{"formula": "Mn substituting for Ru at the Σ7 (321)[-111] symmetric tilt grain boundary in CsCl-type RuAl", "case": "one solute atom per 1.00 nm²", "xc": "r2SCAN meta-GGA", "remark": "not checked against measurements", "minimum segregation energy over all sites, relative to a substitutional site in bulk RuAl (negative if bound) [eV]": -0.17}